DFT results

* β-Si3N4(0001) surface with 6.0 NH2/nm² and 6.0 NH/nm², reaction N-GaEt2* + NH3 + NH3 → N-GaEt(NH2)* + C2H6 + NH3 (co-reactant's ligand exchange; following N-H* + GaEt3 → N-GaEt2* + C2H6; the grafted Ga is bonded to one N and one NH2 of the surface), lateral cell size 1.50 nm²: r²SCAN+rVV10 (remark: charges from the smooth valence density) q_Bader(reacting Ga) at the TS 1.48 e, q_Bader(reacting C) at the TS -0.34 e
* TiN(111), with a full layer of NH in the places of the next N, reaction N-H* + GaMe3 → N-GaMe2* + CH4 (first ligand exchange), 0.93 nm² cell: r²SCAN+rVV10 net Bader charge of the reacting Ga atom at the saddle point 1.45 e, net Bader charge of the reacting C atom at the saddle point -0.38 e
* hydroxylated β-Ga2O3(010) surface (5.8 terminal OH nm⁻², 5.8 bridging OH nm⁻²), reaction O-GaMe2* + O → O-GaOMe* + Me (ligand's substitution by a radical; following O-H* + GaMe3 → O-GaMe2* + CH4; the grafted Ga is bonded to one O and one OH of the surface), lateral cell area of 1.37 nm²: r²SCAN+rVV10 net Bader charge of the reacting Ga atom at the saddle point 1.60 e, net Bader charge of the reacting C atom at the saddle point -0.33 e, net Bader charge of the reacting O atom at the saddle point -0.33 e
* GaN(0001), with three F for every four top Ga atoms, ligand transfer F* + Hacac → acac* + HF, which hands acac to a top Ga atom (originally bonded to 3 N and 3 F), 1.40 nm² cell: r²SCAN+rVV10 (remark: other bonds change too; the polar slab has an unscreened field) Bader charge of the reacting Ga at the TS 1.76 e, Bader charge of the reacting F at the TS -0.75 e, Bader charge of the reacting H at the TS 0.76 e